{"compound": "Nb₃S₈Zr", "space_group": "P3̄m1", "method": "rVV10", "remark": "without LO-TO splitting", "highest zone-center phonon frequency [cm-1]": 362}
{"compound": "TiZr2S3Se3", "space_group": "P3m1", "system": "on the lattice of HfZr2S3Se3", "method": "rVV10", "lowest optical phonon at the zone centre (negative if imaginary) [cm⁻¹]": -77.37}